Calculated properties

MS2 run on ScIr2Ga (Fm-3m) finished: average volume per atom = 14.9 A^3/atom
GGA-PBEsol run on Pd2Ir3Ni2 (R3m) finished: average volume per atom = 13.2 A^3/atom
GGA-PBEsol run on Pb2MgCaP4 (C2, no. 5) finished: average volume per atom = 28.3 A^3/atom
HSE run on Hf3Te2Se (R32, no. 155) finished: average volume per atom = 21.7 A^3/atom
GGA-PBEsol run on ZnHg3S2Te2 (P3m1, no. 156), -2.4% biaxial strain in the (0001) plane finished: average volume per atom = 27.4 A^3/atom
GGA-PBEsol run on AlCo2Si2 (P-3m1, no. 164), -2% biaxial strain in the (0001) plane finished: average volume per atom = 11.7 A^3/atom
r2SCAN+rVV10 run on SnSTe (Pm, no. 6), Pm order with 43% unlike pairs finished: average volume per atom = 27.9 A^3/atom
r²SCAN run on Ti4SnSiC2 (P-6m2) finished: average volume per atom = 13.9 A^3/atom